CH3 adsorbed on Rh(111) precovered with 6.0 CH3 per nm², 1.01 nm² cell / rev-vdW-DF2 / nearest surface Rh distance from adsorbate C 2.26 angstrom / C–H bond length in the adsorbate 1.12 angstrom